First-principles data

When titanium monosilicide (TiSi) (#15) is calculated with DFT-HSE06, the Debye characteristic temperature from elastic data is 657.0 K.